InGaP2 [P3m1] (-4.5% biaxial strain in the (0001) plane, other dimensions held) was studied in PBEsol, where its E_strain equals 56.62 meV per atom and its ⟨σ_∥⟩ (tension positive) equals -9.647 GPa.
Within LAK, FeAlSn [I4mm] (+2.25% biaxial strain in the (001) plane) (remark: doubtful: the cells may be in different spin or electronic states, so their differences needn't come from the stated change) is found to have an E_strain of -5.459 meV per atom.
LiLa2TaO6 [P21/c] (+3.6% shear strain between [100] and [010]) was studied in r2SCAN, where its E_strain equals 2.538 meV per atom and its shear stress σ_s equals 1.748 GPa.
Within PBEsol, Te [P3121] (+3.6% shear strain between [11-20] and [1-100]) is found to have an E_strain of 2.635 meV per atom and a shear stress σ_s of 0.730 GPa.
Within SevenNet-l3i5 (machine-learned potential), PtCo2CuRuAl5 [Cm] (+1.5% uniaxial strain along [010]) is found to have an E_strain of 1.445 meV per atom and a uniaxial normal stress (compression negative) of 2.202 GPa.
Within MACE-MPA-0 (machine-learned potential), Mn2Co3Pt4Ni3 [P2/m] (+4.5% biaxial strain in the (001) plane, other dimensions held) is found to have an E_strain of 61.83 meV per atom and a ⟨σ_∥⟩ (tension positive) of 14.87 GPa.
Within PET-MAD-S 1.6 (machine-learned potential), NaLiGeTeO6 [R3] (+2% biaxial strain in the (0001) plane, other dimensions held) is found to have an E_strain of 9.991 meV per atom and a ⟨σ_∥⟩ (tension positive) of 6.551 GPa.
SrRu2O6 [P-31m] (+1.5% biaxial strain in the (11-20) plane) was studied in PET-OMAD-S+D3(BJ) (machine-learned potential), where its E_strain equals 2.028 meV per atom and its ⟨σ_∥⟩ (tension positive) equals 1.738 GPa.
Co2Cu3NiAl6 [Pm] (+1.5% uniaxial strain along [001]) was studied in PET-OMat-S (machine-learned potential), where its E_strain equals 1.509 meV per atom and its uniaxial normal stress (compression negative) equals 2.638 GPa.
Within PET-OMat-S+D3(BJ) (machine-learned potential), Sr3SiO [Imma] (+1% biaxial strain in the (100) plane, other dimensions held) is found to have an E_strain of 2.009 meV per atom and a ⟨σ_∥⟩ (tension positive) of 1.224 GPa.
orthorhombic Bi2Se3 [Pnma] (+1.5% uniaxial strain along [010], other dimensions held) was studied in GFN1-xTB (tight binding) (remark: doubtful: it relaxed to a cell whose proportions differ from the given one's by over 8%), where its E_strain equals 1.758 meV per atom and its uniaxial normal stress (compression negative) equals 1.471 GPa.
Co2NiCu3Sn2 [Pm] (+0.5% uniaxial strain along [001]) was studied in SevenNet-0 (machine-learned potential), where its E_strain equals 0.102 meV per atom and its uniaxial normal stress (compression negative) equals 0.476 GPa.